{"compound": "Al(CH3CH(CH3)O)Cl2 adsorbate on Al3Ti(110) with Al termination", "method": "rev-vdW-DF2", "minimum bond length from adsorbed-species aluminum to surface titanium [Å]": 2.74, "shortest adsorbate-surface Al-Al bond length [Å]": 2.82, "minimum bond length from adsorbed-species oxygen to surface aluminum [Å]": 1.88, "minimum bond length from adsorbed-species chlorine to surface aluminum [Å]": 2.40, "C–C bond length in the adsorbate [Å]": 1.52, "adsorbate Al–O bond length [Å]": 1.86}
{"compound": "AlEt3 adsorbed on bare TiN(111), ending in Ti", "system": "coverage 1.08 per nm², intact", "method": "vdW-DF2", "remark": "the program warned about an electronic state; may include a change of the slab's magnetic state; at best metastable, as a reacted form is lower in r2SCAN+rVV10", "min. d(Al–Ti), adsorbate Al to surface Ti [Å]": 2.74}
{"compound": "AlF2 adsorbed on Al-terminated γ-TiAl(110)", "method": "rev-vdW-DF2", "minimum bond length from adsorbed-species aluminum to surface titanium [Å]": 2.62, "shortest adsorbate-surface Al-Al bond length [Å]": 2.73, "minimum bond length from adsorbed-species fluorine to surface aluminum [Å]": 1.90, "largest Al-F bond length inside the adsorbate [Å]": 1.84}